At the r2SCAN+SOC level, p-type transport in Ag₂ZnIn₂S₅ in Cm, #8 (remark: The undoped crystal's own electrons and holes change the coefficient by 10 μV/K or more up to 10¹⁸ per cm³ at 600 K and up to 10¹⁹ at 900 K, and the second set's often at heavier doping and lower temperature too. Those values, of which some even have their sign reversed, hang on the gap, and on giving electrons and holes the same relaxation time. r2SCAN usually makes a gap too narrow. HSE06 gives these bands a gap of 1.25 eV) shows a peak thermoelectric power factor per relaxation time at 300 K of 7.1 ×10¹⁰ W/(m K² s), a peak thermoelectric power factor per relaxation time at 600 K of 13 ×10¹⁰ W/(m K² s) and a peak thermoelectric power factor per relaxation time at 900 K of 17 ×10¹⁰ W/(m K² s).

At the HSE06+SOC level, p-type transport in rutile GeO₂ in P4₂/mnm, #136 shows a peak thermoelectric power factor per relaxation time at 300 K of 4.7 ×10¹⁰ W/(m K² s), a peak thermoelectric power factor per relaxation time at 600 K of 13 ×10¹⁰ W/(m K² s) and a peak thermoelectric power factor per relaxation time at 900 K of 25 ×10¹⁰ W/(m K² s).